{"compound": "trigonal BaAlSnH(11-20) surface", "space_group": "P3m1", "system": "11.4 Å slab", "method": "DFT-r2SCAN", "surface energy [J/m^2]": 0.78}
{"compound": "orthorhombic In2AlAs3(110) surface", "space_group": "Cmc21", "system": "4.1 Å slab", "method": "DFT-HSE06", "surface energy [J/m^2]": 0.46}
{"compound": "monoclinic MgCu2In2S5(010) surface", "space_group": "Cm", "system": "5.9 Å slab", "method": "DFT-PBEsol", "surface energy [J/m^2]": 0.63}
{"compound": "orthorhombic La2RhSn4(010) surface", "space_group": "Amm2", "system": "9.2 Å slab", "method": "optB88-vdW", "remark": "doubtful: it includes the strain energy of another functional's geometry", "surface energy [J/m^2]": 0.97}